First-principles data

## Cd2Zn8S8TeSe in Pm, +0.75% [100] uniaxial strain
DFT (PBEsol) results
longest center-to-vertex distance in the S coordination polyhedron: 2.521 angstrom
average strain perpendicular to the loading direction: -0.228 %

## lithium zirconium sulfide (LiZr2S4) in C2/m, -3.6% (100) biaxial strain
DFT (r2SCAN) results
longest center-to-vertex distance in the S coordination polyhedron: 2.591 angstrom
strain component in the direction normal to (100): 1.718 %

## CdHgSSe in Pmm2, +3.6% (001) biaxial strain
DFT (r2SCAN) results
longest center-to-vertex distance in the S coordination polyhedron: 2.605 angstrom
strain component in the direction normal to (001): -5.698 %

## In2TeS in Fmmm
DFT (r2SCAN) results
longest center-to-vertex distance in the S coordination polyhedron: 2.505 angstrom

## NaLi2Bi3S6 in C2/m, +3% biaxial strain in the (010) plane
DFT (PBE) results
longest center-to-vertex distance in the S coordination polyhedron: 2.990 angstrom
strain component in the direction normal to (010): -1.499 %

## molybdenum rhenium sulfide (MoReS4) in Cm, +2.4% [010] uniaxial strain
PBE+D3(BJ) results
longest center-to-vertex distance in the S coordination polyhedron: 2.432 angstrom
average strain perpendicular to the loading direction: -0.731 %

## MoW3S6Se2 in Cm, -1.6% [001] uniaxial strain
PBE+D3(BJ) results
longest center-to-vertex distance in the S coordination polyhedron: 2.414 angstrom
average strain perpendicular to the loading direction: 0.278 %

## tantalum molybdenum rhenium sulfide (TaMo2ReS8) in Pmm2, -1.5% (010) biaxial strain
r2SCAN+D3(BJ) results
longest center-to-vertex distance in the S coordination polyhedron: 2.435 angstrom
strain component in the direction normal to (010): 0.606 %